Crystal & Symmetry & System & Theory & Remark & Result \\
\hline
InGaZnO$_{4}$ & #10 & Re atom occupying a Ga lattice site (ReGa), Ga and Zn ordered in rows, charge +1, spin 3/2, about C1 symmetry, nucleus: Zn with 4 O at 1.95 to 1.98 Å, 3.52 Å from the atom with the most spin & DFT-HSE06 & - & ⁶⁷Zn quadrupolar coupling constant C$_{Q}$ -8.01 MHz; EFG asymmetry parameter η 0.82; atomic spin population (Voronoi partitioning) 0.013 electrons; N$_{s}$↑ − N$_{s}$↓ in the atom's PAW sphere 0.006 electrons; atomic p spin population ρ$_{p}$ (PAW sphere) 0.006 electrons; integrated d spin density inside the atomic PAW sphere 0.003 electrons \\
wurtzite ZnO & #186 & Cu–vacancy complex (CuZn–VO), charge 0, spin 1/2, about Cs symmetry, nucleus: Zn with 4 O at 1.96 to 2.00 Å, 3.19 Å from the atom with the most spin & DD-PBE0 on HSE06 geometries & this charge is never the stable one & ⁶⁷Zn quadrupolar coupling constant C$_{Q}$ 4.42 MHz; atomic spin population (Voronoi partitioning) 0.003 electrons \\
wurtzite GaN & - & Fe–Zn complex (FeGa–ZnGa), charge -1, spin 5/2, about Cs symmetry, nucleus: Zn with 4 N at 2.02 to 2.03 Å, part of the defect, 3.17 Å from the atom with the most spin & DD-PBE0 on HSE06 geometries & - & ⁶⁷Zn quadrupolar coupling constant C$_{Q}$ 3.33 MHz; atomic spin population (Voronoi partitioning) 0.013 electrons \\